r²SCAN gives Ga1 Ge2 Li5 O8 (space group P2_1) a bulk modulus B0 of 75 GPa.
rev-vdW-DF2 gives scandium monochloride (space group R-3m) a mean atomic volume of 22.9 Å3/atom.
HSE predicts that Mg2 N8 Si5 (space group P2_1) has a calculated Eg of 3.88 eV.
the spin-polarised Bethe-Salpeter equation (on G0W0's levels from HSE06) predicts that Mg1 O5 V2 (space group Cmcm) has a lowest crystal-field (d-d) exciton energy calculated with the BSE of 1.37 eV.
r²SCAN predicts that Ga1 Lu1 O3 (space group P6_3cm) has a rigidity modulus of 87 GPa and an elastic modulus (E) of 225 GPa.
r²SCAN gives Cu2ZrSe3 (space group C2/m) an E_form of -0.89 eV/atom.
r²SCAN gives Sb3 Te6 Y1 (space group P2_1/m) a mass per unit volume of 5.85 g cm⁻³, an energy relative to competing phases of 36 meV atom⁻¹ and a cohesive energy of the solid of 3.02 eV/atom.
r2SCAN, with the LDA for the positron gives Ga1 Ge3 Y4 (space group Pmm2) a bulk positron lifetime of 190 ps.